{"formula": "ilmenite-type ZnTiO3", "case": "(0001) surface plane, top layer Zn, then 3 O, from the bulk band edges", "xc": "HSE06", "electron affinity [eV]": 2.54}
{"formula": "CaNbO4", "sg": "P-1", "case": "(100) surface, ending in O over O and Ca, from the bulk band edges", "xc": "r2SCAN", "electron affinity [eV]": 3.51}